First-principles data

formula  system  functional  remark  result
an extra Al atom in hydrogenated amorphous silicon, with 10% H  charge +1, mean over cells  DFT-r2SCAN  a learned potential made the glass; a saddle is unconfirmed  net spin moment (at the transition state of migration) 0 μB; distance from Al to its nearest atom (at the transition state of migration) 2.19 Å; strain energy of the glass (at the transition state of migration) 1.47 eV
O-deficient site (V_O) with 2 F added, close to the a-HfO₂/a-InGaZn₄O₇ interface  a-HfO₂ side of interface 1, d = 1.8 Å  DFT-HSE06  one site in one model  net spin moment (charge state 0) 0.00 μB
three-coordinated Si dangling-bond site (neighbours: two Si, one O) near the interface of La-doped HfO₂/SiO₂ on a Si(001) substrate  top interface SiO₂/Si(001), no. 1, 0.5 Å on the Si side  DFT-HSE06  one site in one model  net spin moment (charge state -1) 0.00 μB; length of the Si atom's shortest bond, to O (charge state -1) 1.726 Å; intrinsic atomic orbital (IAO) charge of the Si atom (charge state -1) 0.19 e
a Si dangling bond (backed by two Si and one O) with B in place of the Si near the interface of HfO2 on Si(001)  0.6 Å into the Si from interface 2, the lower (001) face of Si against HfO2  DFT-HSE06  one site in one model  net spin moment (charge state 0) 0.00 μB; length of the B atom's shortest bond, to O (charge state 0) 1.335 Å; intrinsic atomic orbital (IAO) charge of the B atom (charge state 0) 0.03 e
interstitial H near the interface of amorphous SiO2 on amorphous InGaZnO4 (model 2)  0.2 Å into the amorphous InGaZnO4 from interface 1, bonded to 1 O at charge +1, bonded to 1 In + 1 Zn at charge -1  DFT-HSE06  one site in one model  net spin moment (charge state +1) 0.00 μB; length of the H atom's shortest bond, to O (charge state +1) 0.977 Å; intrinsic atomic orbital (IAO) charge of the H atom (charge state +1) 0.41 e
near-interfacial O_i defect in a SiO₂/Si₃N₄ stack  amorphous Si₃N₄ layer, 3.2 Å away from interface 1, bonded to 2 silicon atom(s) when the charge is 0 and 2 when it is -2  DFT-HSE06  one site in one model  net spin moment (charge state 0) 0.00 μB; length of the O atom's shortest bond, to Si (charge state 0) 1.604 Å; intrinsic atomic orbital (IAO) charge of the O atom (charge state 0) -0.90 e
one N atom on free-standing pristine hexagonal bilayer SiO2  where it lands  HSE06-D3(BJ) on r2SCAN+rVV10 geometries  -  net spin moment 3 μB; computed gap between the filled and empty levels at Γ (in a periodic sheet of 84 atoms) 6.58 eV
Al-for-Se substitution in a freestanding 2H-phase MoSe₂ monolayer  -  DFT-HSE06  the spin is unsure; such sites, shapes and spins missed their lab check  net spin moment (charge 0) 3 μB
missing O atom near the interface of amorphous Al₂O₃ with amorphous InGaZn₄O₇  site in the amorphous Al₂O₃ film, 0.1 Å off interface 1, bonds to 2 aluminum and 2 zinc  DFT-HSE06  one site in one model  net spin moment (charge state +2) 0.00 μB; shortest distance across the vacancy, Zn-Zn (charge state +2) 3.00 Å
Y-for-Te substitution in a freestanding 2H-phase MoTe₂ monolayer  -  DFT-HSE06  such sites, shapes and spins missed their lab check  net spin moment (charge +1) 2 μB; distance from the Y atom to its nearest neighbour, Mo (charge +1) 2.97 Å; Bader charge of the Y atom (charge +1) 1.58 e; net spin moment (charge 0) 1 μB; distance from the Y atom to its nearest neighbour, Mo (charge 0) 2.89 Å; Bader charge of the Y atom (charge 0) 1.52 e
Ta on Hf's site in free-standing monolayer 1T-HfSe2  -  DFT-HSE06  such sites, shapes and spins missed their lab check  net spin moment (charge +1) 0.0 μB; distance from the Ta atom to its nearest neighbour, Se (charge +1) 2.58 Å; Bader charge of the Ta atom (charge +1) 2.06 e; net spin moment (charge 0) 1 μB; distance from the Ta atom to its nearest neighbour, Se (charge 0) 2.59 Å; Bader charge of the Ta atom (charge 0) 1.88 e
O vacancy near the interface of an amorphous HfO₂ layer on a MoS₂ monolayer  at a depth of 1.1 Å in amorphous HfO₂ from interface 1, 2-fold coordinated by Hf  HSE06+D3(BJ)  one site in one model; the defect moves or rebonds away from this site  net spin moment (charge state 0) 0.00 μB; shortest distance across the vacancy, Hf-Hf (charge state 0) 3.28 Å